Simulation summary

MeOH adsorbed on hydroxylated MgO(111), with 13.1 bridging OH per nm², coverage 1.09 per nm², intact | r²SCAN+rVV10 | shortest hydrogen bond (O-H···O, from the adsorbate's H to the acceptor): 1.71 Å | largest change in O-H bond length on adsorption: 0.033 Å | largest change in C-O bond length on adsorption: -0.011 Å | largest change in C-H bond length on adsorption: 0.010 Å
HBr adsorbed on GaAs(110) carrying a single OH on every top-layer Ga and a single H on every top-layer As, associative (non-dissociative) adsorption at 0.74 nm⁻² | r²SCAN+rVV10 (remark: the surface is metastable, as it has a lower form; at best metastable, as a reacted form is lower in r2SCAN+rVV10) | shortest hydrogen bond (O-H···Br, from the surface's H to the acceptor): 2.59 Å | largest change in Br-H bond length on adsorption: 0.009 Å